First-principles data

PBE gives WTiNa₂O₆ (space group R3) (-1% uniaxial strain along [11-20]) a theoretical band gap of 2.14 eV.
PBEsol predicts that MgZnSe2 (space group Cm) (+0.8% biaxial strain in the (100) plane) has a theoretical direct band gap of 1.816 eV.